Computed values

1. Hg4SnPb3S4 [P3m1]: DFT-LDA (remark: doubtful: the gap is so narrow that the bands may be crossed or inverted) calculated electronic band gap 0.0 eV